Calculated properties

We ran r2SCAN on r2SCAN+rVV10 geometries on a free-standing (211) film of 5 cation layers cut from antipolar orthorhombic (Pbca) HfO2 (indexed on a 10.0 × 5.2 × 5.0 Å cell, at -3% biaxial strain, bare) (remark: not checked against measurements) and found that its γ_surf (mean of both faces, relative to the equally strained crystal) is 1.2 J/m^2, its energy relative to the unstrained bulk monoclinic (P21/c) phase is 458.0 meV per cation, its energy of the equally strained parent crystal relative to the unstrained bulk monoclinic (P21/c) phase is 147.1 meV per cation and its absolute vacuum-level difference between the two surfaces is 0.00 eV.
We ran one-shot HSE06 on r2SCAN+rVV10 orbitals and geometries on a freestanding (001)-oriented Hf0.5Zr0.5O2 thin film 6 cation layers thick, cut from the ferroelectric orthorhombic Pca2_1 phase (polar axis c, Hf and Zr in alternate planes, with 1 × (O replaced by N on the positive face and H⁺ added on the negative face) per 26 Å² cell) (remark: not checked against measurements) and found that its γ_surf (mean of both faces, relative to the crystal and free NH3 and H2O at 0 K) is 2.3 J/m^2, its formation energy relative to bulk monoclinic P21/c and gas-phase NH3 and H2O at 0 K is 685.9 meV per cation and its energy of the parent bulk crystal relative to the bulk monoclinic (P21/c) phase is 66.7 meV per cation.
We ran PBEsol on r2SCAN+rVV10 geometries on a free-standing ZrO2 slab (parent phase: monoclinic P21/c, orientation: (110), cation layers: 4) (adsorbate-free) (remark: not checked against measurements) and found that its γ_surf (mean of both faces) is 1.3 J/m^2, its relative energy ΔE referenced to monoclinic P21/c bulk is 787.3 meV per cation and its absolute vacuum-level difference between the two surfaces is 0.00 eV.